gas-phase reaction HfCpCl3 + SiH(OSiH3)3 → HfHCl3 + Si(OSiH3)3(cyclo[CHCHCHCHCH]), second reactant: a molecular model of a hydride; surface modeled: silica | ωB97X-D3(BJ) | r(Hf–C) of the reacting bond in the first reactant 2.47 Å | Mayer bond order (MBO) of the reactive Hf–C bond in the first reactant 1.82 | q_Hirshfeld(Hf) in the first reactant 0.56 e | internuclear distance of the reacting Si–H bond in the second reactant 1.47 Å | Mayer bond order (MBO) of the reactive Si–H bond in the second reactant 0.97 | partial atomic charge (Hirshfeld) on the reacting silicon of the second reactant 0.56 e
the transition state of the gas-phase reaction Hf(CH3O)(MeCp)2(CH3) + C6H5OH → Hf(OC6H5)(CH3O)(MeCp)(CH3) + MeCpH, singlet path; second reactant: a molecular model of a phenolic hydroxyl; surface modeled: an oxidised carbon mask, or a resist; MeCpH: 1-methylcyclopentadiene | ωB97X-D3(BJ) | d(Hf–C) of the breaking bond 2.70 Å | order of the breaking hafnium-carbon bond from Mayer analysis 0.54 | d(H–O) of the breaking bond 1.21 Å | order of the breaking hydrogen-oxygen bond from Mayer analysis 0.42 | forming Hf–O bond length 2.15 Å | forming-bond Hf-O Mayer BO 0.50
gas-phase reaction Hf(CH3)2Cp2 + cyclo[OSiH2OSiH2OSiH2] → Hf(OSiH2OSiH2OSiH2CH3)(CH3)Cp2, second reactant: a molecular model of a siloxane ring of three Si; surface modeled: silica | ωB97X-D3(BJ) | Hf–C distance in the product (broken bond) 4.88 Å | Mayer's bond order for the ruptured hafnium-carbon bond in the reaction product 0.00 | r(Hf–O) for the bond formed in the product 1.99 Å | Mayer bond index for the Hf-O bond formed in the product 0.86 | r(Si–C) for the bond formed in the product 1.86 Å | Mayer bond index for the Si-C bond formed in the product 1.12
gaseous HfEt(NMe2)3⁻, doublet, anion of: tris(dimethylamido)(ethyl)hafnium | ωB97X-D3(BJ) (remark: the ion is at best metastable) | Hf–C interatomic distance (central atom to ligand) 2.287 Å | shortest Hf–N bond length (central atom to ligand) 2.088 Å | maximum centre-to-ligand Hf–N distance 2.120 Å | minimum bond angle θ(C–Hf–N) 94 degrees | ∠(C–Hf–N)_max 116 degrees | smallest angle between two Hf–N bonds at the same Hf atom 96 degrees
transition state of the gas-phase reaction Hf(N(CH3)2)3Cp + SiH3NHSiH3 → Hf(N(SiH3)2)(N(CH3)2)3 + CpH, singlet path; second reactant: a molecular model of an imide bridge; surface modeled: silicon nitride | ωB97X-D3(BJ) | d(Hf–C) of the breaking bond 2.78 Å | order of the breaking hafnium-carbon bond from Mayer analysis 0.64 | d(H–N) of the breaking bond 1.40 Å | order of the breaking hydrogen-nitrogen bond from Mayer analysis 0.27 | forming Hf–N bond length 2.22 Å | forming-bond Hf-N Mayer BO 0.57
gas-phase reaction Hf(MeCp)2(CH3)2 + cyclo[CH2SiH2CH2SiH2] → Hf(CH2SiH2CH2SiH2CH3)(MeCp)2(CH3), second reactant: a molecular model of a carbosilane ring of two Si; surface modeled: a low-k organosilicate | ωB97X-D3(BJ) | Hf–C distance in the product (broken bond) 6.08 Å | Mayer's bond order for the ruptured hafnium-carbon bond in the reaction product 0.00 | r(Hf–C) for the bond formed in the product 2.25 Å | Mayer bond index for the Hf-C bond formed in the product 0.94 | r(Si–C) for the bond formed in the product 1.87 Å | Mayer bond index for the Si-C bond formed in the product 1.10
gas-phase reaction Hf(CH3)2Cp2 + cyclo[OSiH2OSiH2OSiH2] → Hf(OSiH2OSiH2OSiH2(cyclo[CHCHCHCHCH]))(CH3)2Cp, second reactant: a molecular model of a siloxane ring of three Si; surface modeled: silica | ωB97X-D3(BJ) | r(Hf–C) of the reacting bond in the first reactant 2.50 Å | Mayer bond order (MBO) of the reactive Hf–C bond in the first reactant 1.67 | q_Hirshfeld(Hf) in the first reactant 0.53 e | internuclear distance of the reacting Si–O bond in the second reactant 1.64 Å | Mayer bond order (MBO) of the reactive Si–O bond in the second reactant 1.11 | partial atomic charge (Hirshfeld) on the reacting silicon of the second reactant 0.51 e
gaseous HfPhCl3, name: trichloro(phenyl)hafnium | ωB97X-D3(BJ) | Hf–C interatomic distance (central atom to ligand) 2.171 Å | Hf–Cl interatomic distance (central atom to ligand) 2.328 Å | minimum bond angle θ(C–Hf–Cl) 106 degrees | ∠(C–Hf–Cl)_max 107 degrees | smallest angle between two Hf–Cl bonds at the same Hf atom 111 degrees | largest Cl–Hf–Cl bond angle 113 degrees
transition state of the gas-phase reaction Hf(MeCp)2(CH3)2 + B(OH)(OSiH3)2 → Hf(OB(OSiH3)2)(MeCp)2(CH3) + CH4, singlet path; second reactant: a molecular model of boron's hydroxyl; surface modeled: silica | ωB97X-D3(BJ) | d(Hf–C) of the breaking bond 2.53 Å | order of the breaking hafnium-carbon bond from Mayer analysis 0.72 | d(H–O) of the breaking bond 1.10 Å | order of the breaking hydrogen-oxygen bond from Mayer analysis 0.52 | forming Hf–O bond length 2.39 Å | forming-bond Hf-O Mayer BO 0.26
the reactant complex of the gas-phase reaction Hf(N(CH3)2)3Cp + Si(NH2)4 → Hf(NHSi(NH2)3)(N(CH3)2)3 + CpH, singlet; second reactant: a molecular model of an amino group; surface modeled: silicon nitride | ωB97X-D3(BJ) | interatomic distance R(Hf-C) for the bond cleaved during the reaction 2.51 Å | Mayer bond index of the Hf-C bond that the reaction cleaves 1.66 | interatomic distance R(H-N) for the bond cleaved during the reaction 1.01 Å | Mayer bond index of the H-N bond that the reaction cleaves 0.90 | Hf–N distance (bond formed in the reaction) 3.58 Å | Mayer bond order (MBO) of the Hf–N bond created during the reaction 0.08
the reactant complex of the gas-phase reaction Hf(N(CH3)2)3Cp + C6H5OH → Hf(OC6H5)(N(CH3)2)3 + CpH, singlet; second reactant: a molecular model of a phenolic hydroxyl; surface modeled: an oxidised carbon mask, or a resist | ωB97X-D3(BJ) | interatomic distance R(Hf-C) for the bond cleaved during the reaction 2.51 Å | Mayer bond index of the Hf-C bond that the reaction cleaves 1.71 | interatomic distance R(H-O) for the bond cleaved during the reaction 0.99 Å | Mayer bond index of the H-O bond that the reaction cleaves 0.91 | Hf–O distance (bond formed in the reaction) 3.95 Å | Mayer bond order (MBO) of the Hf–O bond created during the reaction 0.02
the gas-phase reaction Hf(CH3)2Cp2 + cyclo[CH2SiH2CH2SiH2] → Hf(CH2SiH2CH2SiH2CH3)(CH3)Cp2, second reactant: a molecular model of a carbosilane ring of two Si; surface modeled: a low-k organosilicate | ωB97X-D3(BJ) | Hf–C distance in the product (broken bond) 5.87 Å | Mayer's bond order for the ruptured hafnium-carbon bond in the reaction product 0.00 | r(Hf–C) for the bond formed in the product 2.26 Å | Mayer bond index for the Hf-C bond formed in the product 0.92 | r(Si–C) for the bond formed in the product 1.87 Å | Mayer bond index for the Si-C bond formed in the product 1.12